Calculated properties

Compound, Space group, System, Method, Result
hexagonal La2O3, -, uniaxial [1-100] strain of +2%, DFT-r2SCAN, strain energy per atom 1.650 meV per atom; longitudinal stress in uniaxial tension (+) or compression (−) 1.648 GPa
orthorhombic YInO3, -, "(001) biaxial strain, ε = -1.5%", r2SCAN+D3(BJ)-ATM, strain energy per atom 5.223 meV per atom; avg. in-plane stress (+ = tension) -4.412 GPa
HfTaNbC2, #44, "(001) biaxial strain, ε = +2%", MACE-MPA-0 (machine-learned potential), strain energy per atom 14.35 meV per atom; avg. in-plane stress (+ = tension) 8.068 GPa
AsTe2, C2/m, +1.5% shear strain between [001] and [010], DFT (LDA), strain energy per atom 0.127 meV per atom; σ_shear 0.088 GPa
MgCdTe2, #115, "(001) biaxial strain, ε = -1.5%", r2SCAN+D3(BJ), strain energy per atom 1.991 meV per atom; avg. in-plane stress (+ = tension) -0.609 GPa
2H-WSe2, -, "(0001) biaxial strain, ε = +4.5%", GFN1-xTB (tight binding), strain energy per atom 44.40 meV per atom; avg. in-plane stress (+ = tension) 7.813 GPa
LiYS2, #141, "(001) biaxial strain, ε = -0.8%", DFT-PBEsol, strain energy per atom 1.453 meV per atom; avg. in-plane stress (+ = tension) -1.497 GPa
c-BP, -, uniaxial [110] strain of +2%, optPBE-vdW, strain energy per atom 5.191 meV per atom; longitudinal stress in uniaxial tension (+) or compression (−) 6.990 GPa
ScAlN2, #59, uniaxial [100] strain of +1.5%, DFT-PBEsol, strain energy per atom 3.052 meV per atom; longitudinal stress in uniaxial tension (+) or compression (−) 6.762 GPa
GeSi3C4, #115, uniaxial [001] strain of -3%, DFT-r2SCAN, strain energy per atom 9.626 meV per atom; longitudinal stress in uniaxial tension (+) or compression (−) -9.334 GPa
3R-WS2, R3m, -2.4% biaxial strain in the (0001) plane, PET-MAD-S 1.6+D3(BJ) (machine-learned potential), strain energy per atom 22.13 meV per atom; avg. in-plane stress (+ = tension) -8.258 GPa
Sr2Bi2O7, #74, "-2.4% strain along [001], no Poisson relaxation", DFT-r2SCAN, strain energy per atom 5.625 meV per atom; longitudinal stress in uniaxial tension (+) or compression (−) -5.058 GPa
Ba2Tl2O5, #46, "(001) biaxial strain, ε = +2.4%", DFT-HSE06, strain energy per atom 9.325 meV per atom; avg. in-plane stress (+ = tension) 3.332 GPa
Cs3TaS2Se2, #42, "(001) biaxial strain, ε = -1%", MACE-MPA-0 (machine-learned potential), strain energy per atom 0.845 meV per atom; avg. in-plane stress (+ = tension) -0.348 GPa
LiIBr2, #194, uniaxial [1-100] strain of +1%, MACE-MPA-0 (machine-learned potential), strain energy per atom 0.168 meV per atom; longitudinal stress in uniaxial tension (+) or compression (−) 0.172 GPa
LiLa2CuO2S2, #115, "ε_biax = +1.6% in the (100) plane, all other strains zero", r2SCAN+D4, strain energy per atom 5.031 meV per atom; avg. in-plane stress (+ = tension) 2.870 GPa
RbPtO6Cl, P312, +0.5% uniaxial strain along [0001], r2SCAN+rVV10, strain energy per atom 0.078 meV per atom; longitudinal stress in uniaxial tension (+) or compression (−) 0.341 GPa
Ga2SiS, I-42d, +2% uniaxial strain along [100], DFT-PBEsol, strain energy per atom 1.704 meV per atom; longitudinal stress in uniaxial tension (+) or compression (−) 1.309 GPa
LaScIn2O6, #148, uniaxial [11-20] strain of -0.8%, DFT-r2SCAN, strain energy per atom 0.551 meV per atom; longitudinal stress in uniaxial tension (+) or compression (−) -1.453 GPa
CdSnZn2Te4, #82, uniaxial [001] strain of +0.75%, DFT (LDA), strain energy per atom 0.094 meV per atom; longitudinal stress in uniaxial tension (+) or compression (−) 0.132 GPa
Ba2GaAl, #160, "ε_biax = +4.5% in the (0001) plane, all other strains zero", DFT-HSE06, strain energy per atom 32.85 meV per atom; avg. in-plane stress (+ = tension) 2.561 GPa
rhombohedral LaFeO3, R-3c, "+2.4% biaxial strain in the (0001) plane, other dimensions held", MACE-MPA-0 (machine-learned potential), strain energy per atom 18.44 meV per atom; avg. in-plane stress (+ = tension) 9.346 GPa
GeSi3, #115, shear strain of +1.5% between the [100] and [001] directions, DFT-PBEsol, strain energy per atom 1.038 meV per atom; σ_shear 1.077 GPa
K2LaYO4, #10, shear strain of +3.38% between the [010] and [001] directions, SevenNet-0 (machine-learned potential), strain energy per atom 1.684 meV per atom; σ_shear 0.903 GPa
PbTiO3, #11, "(100) biaxial strain, ε = -1.5%", DFT-PBEsol, strain energy per atom 1.481 meV per atom; avg. in-plane stress (+ = tension) -1.014 GPa
Mg2Cd3Te5, #119, "+2.4% strain along [100], no Poisson relaxation", DFT-r2SCAN, strain energy per atom 3.781 meV per atom; longitudinal stress in uniaxial tension (+) or compression (−) 1.429 GPa
AgHg2GaS4, #121, "(001) biaxial strain, ε = +1%", DFT (LDA), strain energy per atom 0.772 meV per atom; avg. in-plane stress (+ = tension) 0.544 GPa
CoPdNi4, #156, uniaxial [11-20] strain of +1.2%, PET-OMat-S (machine-learned potential), strain energy per atom 1.144 meV per atom; longitudinal stress in uniaxial tension (+) or compression (−) 2.588 GPa
InGa6As5Sb2, #44, "ε_biax = +2% in the (001) plane, all other strains zero", DFT-r2SCAN, strain energy per atom 8.645 meV per atom; avg. in-plane stress (+ = tension) 2.612 GPa
Cs2MoO2S2, #15, "(001) biaxial strain, ε = -3.6%", r2SCAN+D3(BJ), strain energy per atom 10.06 meV per atom; avg. in-plane stress (+ = tension) -1.730 GPa
GeS2, #137, shear strain of +3.6% between the [100] and [001] directions, r2SCAN+rVV10, strain energy per atom 1.146 meV per atom; σ_shear 0.439 GPa
beta-NaFeO2-type MgSiN2, -, "(100) biaxial strain, ε = +2.25%", PET-OMAD-S (machine-learned potential), strain energy per atom 11.23 meV per atom; avg. in-plane stress (+ = tension) 7.322 GPa